amorphous SiO₂ with 4.1 OH/nm², band of the Si-O stretch of OH bonded to Si (mixed with the motion of the slab's own bonds; the higher in wavenumber of 2 such; one mode per cell) at the reacting site before the step O-H* + Si2Cl6 → O-Si(SiCl3)Cl2* + HCl (SiCl3 = trichlorosilyl), in-plane cell area of 1.5 nm²; PBEsol (remark: not checked against measurements; one small patch, and a learned potential made the glass); surface-normal component of the infrared intensity per cell 52 km/mol
Si(100)-2×1 saturated with one OH and one H per dimer (OH groups aligned on one side of the row), band of the O-H stretch of OH bonded to Si (3 modes per cell) at the reacting site before the step O-H* + HfCl4 → O-HfCl3* + HCl, in-plane cell area of 1.2 nm²; PBEsol (remark: not checked against measurements; rough, from few k-points); IR intensity per cell summed over both in-plane directions 200 km/mol
β-Si₃N₄(0001) surface terminated with 6.0 NH₂ and 6.0 NH per nm², band of the rock of NH2 bonded to Si (3 modes per cell) at the reacting site before the step N-H* + Hf(OMe)4 → N-Hf(OMe)3* + MeOH, in-plane cell area of 1.5 nm²; r2SCAN+rVV10 (remark: not checked against measurements; less sure, as it couples to atoms that were held); surface-normal component of the infrared intensity per cell 7.5 km/mol